Calculated properties

- scandium iron telluride (Sc4FeTe) in C2/c, (001) slab, 10.1 Å slab: HISS DOS near EF (about ±0.2 eV) 0.617 states/eV per atom
- zirconium niobium nitride (ZrNb5N6) in P-6m2, carbon substituting for nitrogen (C(N)) (site 1 of 3), on 1 of 24 sublattice sites: HSE06 hybrid DFT (remark: doubtful: it includes the strain energy of another functional's geometry) energy of substitution 1.46 eV
- hafnium tin germanide (Hf4SnGe) in P4/mcc, (101) slab, 6.3 Å slab: HSE06 hybrid DFT theoretical bandgap 0.00 eV
- uranium iron silicide (U3Fe2Si7) in P2/m, lanthanum substituting for uranium (La(U)) (next to 2 Fe and 12 Si), on 1 of 6 sublattice sites: r2SCAN meta-GGA (remark: doubtful) DOS near EF (about ±0.4 eV) 0.685 states/eV per atom, spin polarisation near the Fermi level 42.03 %, M_tot per cell 6.187 Bohr magnetons, largest single-site spin moment (m_max) 2.111 Bohr magnetons
- platinum palladium nickel silicide (PtPdNi2Si2) in P4mm: r2SCAN meta-GGA volume 12.6 Å³/atom
- ClI3In4 in Cmmm, selenium substituting for chlorine (Se(Cl)), on 1 of 4 sublattice sites: HLE17 theoretical widest DOS gap near the Fermi level EF 1.951 eV, theoretical highest occupied to lowest unoccupied eigenvalue gap 0.000 eV
- PbO in P63mc: vdW-DF-cx theoretical bandgap 1.49 eV [experiment: PbO (litharge (α, tetragonal), P4/nmm): band gap 1.9 eV]
- Mg6CoSn2 intermetallic in P-62m, neutral tin antisite on the magnesium site (Sn(Mg)) (8-fold site), 27-atom host supercell: HSE06 hybrid DFT DOS near EF (about ±0.4 eV) 0.299 states/eV per atom, spin polarisation near the Fermi level -0.19 %, M_tot per cell 2.62 Bohr magnetons, largest single-site spin moment (m_max) 1.441 Bohr magnetons
- In2Ga2AlAs3Sb2 in Cm: MACE-MPA-0+D3(BJ) (machine-learned potential) bulk modulus 57 GPa
- AgNa3O14Te4 in C2/m: SevenNet-0 (machine-learned potential) volume 13.1 Å³/atom
- Cu4In intermetallic in Imma: HSE06 hybrid DFT DOS near EF (about ±0.2 eV) 0.240 states/eV per atom
- Sr2Ru2As2N in C2/m: HSEsol DOS near EF (about ±0.4 eV) 0.385 states/eV per atom